Computed values

formula	symmetry	functional	result
SSbZr2	R3m, No. 160	r2SCAN	field gradient Vzz (Sb) -4.46 ×10²¹ V/m²; field gradient's asymmetry (Sb) 0.00; quadrupole coupling size (Sb) 58.5 MHz; highest NQR line (Sb) 17.6 MHz; field gradient Vzz (S) -1.39 ×10²¹ V/m²; field gradient's asymmetry (S) 0.00
Ga8InMg2	P4/mmm, No. 123	r2SCAN	electrons per atom (filled shells, In 5s) 1.1; band centre from the Fermi level (filled shells, In 5s) -4.82 eV; electrons per atom (filled shells, In 5p) 1.7; band centre from the Fermi level (filled shells, In 5p) -3.97 eV; electrons per atom (filled shells, Ga 4s) 1.3; band centre from the Fermi level (filled shells, Ga 4s) -5.71 eV
C10H17Br2N3	P21, No. 4	HSE06	calculated least direct gap 4.08 eV; calculated band gap with spin-orbit coupling 3.96 eV
Ni2PdY8	C2/m, No. 12	r2SCAN	states at the Fermi level 1.00 per eV per atom
CeCu2La3O8	P4mm, No. 99	r2SCAN+U	states at the Fermi level 0.26 per eV per atom
Co2Sb2Y	I4/mmm, No. 139	r2SCAN	calculated band gap 0.00 eV
LiBa3Ir2O9	P63/mmc	HSE06	calculated least direct gap 0.50 eV
NaEu(C2O4)(SO3)·3H2O	P-1, No. 2	r2SCAN+rVV10 shifted to the HSE06 gap	refractive index at 589 nm (at 30° from c) 1.81; refractive index at 589 nm (at 55° from a) 1.88; refractive index at 589 nm (at 35° from a) 2.34
Cd4Mg2Sr	I4/mmm, No. 139	r2SCAN	unscreened plasma energy of free electrons 4.91 eV; least unscreened plasma energy over polarisations 4.73 eV; lowest plasmon 8.73 eV; plasmonic quality −ε1/ε2 at 633 nm 0.78; sunlight absorbed by an opaque piece 27 %; daylight through a 10 nm film 18 %
GeTeCl2	Pnna	r2SCAN+rVV10	nearest neighbours (Ge–Cl) 2.16 Å; nearest neighbours (Ge–Te) 2.57 Å
CdNp3Rb2S8	Cm, No. 8	r2SCAN+rVV10 shifted to the HSE06 gap	refractive index at 589 nm (perpendicular to the ab plane) 2.07; refractive index at 589 nm (along a) 2.44; refractive index at 589 nm (along b) 2.45
O11SrTa4	P6322, No. 182	r2SCAN	bulk over shear modulus 5.13; longitudinal sound speed 5.51 km/s; transverse sound speed 2.17 km/s; mean sound speed 2.46 km/s; Debye temperature 310 K; minimum lattice thermal conductivity 0.98 W/(m K)
RbCuH2	Fd-3m	HSE06	calculated band gap 3.63 eV
As2CaO6	P63/mcm, No. 193	r2SCAN	mean Bader basin volume (Ca) 12.5 Å³; mean Bader basin volume (As) 5.8 Å³; mean Bader basin volume (O) 13.3 Å³
Zr5In4	P63/mcm	r2SCAN	volume 22.4 Å³ per atom
Al3Dy2Ge4	Cmce, No. 64	r2SCAN	states at the Fermi level 0.23 per eV per atom